Calculations on SrLaO4 (Cm) (+1.5% biaxial strain in the (100) plane) with r²SCAN yield a strain normal to the (100) plane of -1.582 %.
With r²SCAN, we obtain for Ag2Zn (I4/mmm) (-1.2% biaxial strain in the (100) plane) a strain normal to the (100) plane of 1.812 %.